Computed values

Zr4BN3 [Pm-3m] by r²SCAN → logarithmic moment ω_log of the Eliashberg spectral function at the r2SCAN level 31.1 meV, clean-limit London penetration depth (r2SCAN) 47 nm, coherence length ξ of the defect-free superconductor calculated with the r2SCAN functional 111 nm, relative width of the superconducting gap distribution on the Fermi surface (r2SCAN functional) 62 %, λ⟨ω²⟩ (r2SCAN) 1065 meV²
Zr8C4O3 [R-3m] by r²SCAN → logarithmic moment ω_log of the Eliashberg spectral function at the r2SCAN level 30.0 meV, clean-limit London penetration depth (r2SCAN) 72 nm, coherence length ξ of the defect-free superconductor calculated with the r2SCAN functional 887 nm, λ⟨ω²⟩ (r2SCAN) 579 meV²
ThSbTe [P4/nmm] by r²SCAN → logarithmic moment ω_log of the Eliashberg spectral function at the r2SCAN level 10.9 meV, clean-limit London penetration depth (r2SCAN) 56 nm, coherence length ξ of the defect-free superconductor calculated with the r2SCAN functional 5319 nm, λ⟨ω²⟩ (r2SCAN) 56 meV²
Nb2SiC [P63/mmc] by r²SCAN → logarithmic moment ω_log of the Eliashberg spectral function at the r2SCAN level 30.1 meV, clean-limit London penetration depth (r2SCAN) 53 nm, coherence length ξ of the defect-free superconductor calculated with the r2SCAN functional 2099 nm, λ⟨ω²⟩ (r2SCAN) 624 meV², depairing current density Jd of the defect-free crystal 1.71 MA/cm²